{"formula": "EtSH adsorbed on a free monolayer of MoS2, with one top S in 16 missing", "case": "molecular adsorbate, areal density 0.72 nm⁻²", "xc": "r2SCAN+rVV10", "net Bader charge on the adsorbate [e]": -0.18, "vacuum level shift on adsorption [eV]": -0.62}
{"formula": "hydroxylated (-111) surface of monoclinic HfO2 with 2.3 terminal and 2.3 bridging OH groups per nm²", "case": "C atom (in C13H17HfO; bonded to H, 2 C and Hf; one of 8 alike) of the adsorbed product of the step O-H* + Hf(MeCp)2Me(OMe) → O-Hf(MeCp)2(OMe)* + CH4, coverage = 0.76/nm2", "xc": "r2SCAN ΔSCF on r2SCAN+rVV10 geometries", "remark": "its lab check passed, but had no case like this; the product may have lower forms", "core-level C 1s binding energy (from the vacuum level of the adsorbate-free surface, calibrated to one measured line) [eV]": 289.71}